Task: estimate the LDA result for SnSSe over SnSe2 (S, Sn and Se planes from the bottom up) at the AbC AcB/AbC BaC midpoint stacking (stacking written from the bottom layer up, anion sites capitalized, lattice mismatch fully accommodated by strain) (remark: not checked against measurements).
Answer: relative stacking energy (AbC AcB set to zero) 23.94 meV per unit cell, spacing of the atomic planes bounding the van der Waals gap 2.885 Å and electrostatic potential jump from the vacuum below to the vacuum above 184.6 mV

Task: estimate the r²SCAN+rVV10 result for a bilayer of BiTeCl (Cl-Bi-Te from the bottom) on BiTeCl (Te-Bi-Cl from the bottom) with its upper layer shifted 1/6 of the cell's long diagonal from AbC CbA stacking (sites lettered from the bottom, anions in capitals, AbC AcB is at 1/3) (remark: not checked against measurements).
Answer: relative stacking energy (AbC AcB set to zero) 66.27 meV per unit cell, spacing of the atomic planes bounding the van der Waals gap 3.284 Å and electrostatic potential jump from the vacuum below to the vacuum above -7.4 mV

Task: estimate the r²SCAN+rVV10 result for an antiparallel bilayer of MgCl2 with its upper layer shifted 1/6 of the cell's long diagonal from AbC CbA stacking (sites lettered from the bottom, anions in capitals, AbC AcB is at 1/3) (remark: not checked against measurements).
Answer: relative stacking energy (AbC AcB set to zero) 29.03 meV per unit cell, spacing of the atomic planes bounding the van der Waals gap 3.457 Å and electrostatic potential jump from the vacuum below to the vacuum above -2.1 mV

Task: estimate the r²SCAN+rVV10 result for an antiparallel bilayer of CdI2-type ZnBr2 on HfSe2 with its upper layer shifted 7/12 of the cell's long diagonal from AbC CbA stacking (sites lettered from the bottom, anions in capitals, strained to a common lattice, AbC AcB is at 1/3) (remark: not checked against measurements).
Answer: relative stacking energy (AbC AcB set to zero) 13.11 meV per unit cell, spacing of the atomic planes bounding the van der Waals gap 3.327 Å and electrostatic potential jump from the vacuum below to the vacuum above 64.8 mV